First-principles data

| compound | symmetry | case | method | result |
|---|---|---|---|---|
| Mg2Hf2SbAs | Cmcm | +1% biaxial strain in the (001) plane, other dimensions held | r2SCAN meta-GGA | calculated band gap 0.00 eV |
| WK4O5 | I4, tetragonal | +2% (110) biaxial strain, out-of-plane dimension fixed | DFT (PBEsol) | mean electron mass 0.69 m_e |
| Ba2Bi2O5 | P21/c | +0.75% uniaxial strain along [010] | SevenNet-0+D3(BJ) (machine-learned potential) | volume 18.8 Å³/atom |
| V2MgO2F8 | C2/m, monoclinic | -2% biaxial strain parallel to (001) | HSE06+D3 | calculated band gap 5.49 eV |
| Co3RhZr4 | P4/mmm, tetragonal | - | DFT (PBEsol) | energy of formation -0.42 eV/atom |
| MoIrO5 | Amm2, orthorhombic | - | revTPSS | density of states within about 0.2 eV of the Fermi level 0.254 states/eV per atom |
| Hf5C4O | R-3m, rhombohedral | - | HSE06 hybrid DFT | calculated band gap 0.00 eV |
| C14H9I | Pnma, orthorhombic | at 3 gigapascals | DFT-LDA | mean electron mass 0.80 m_e |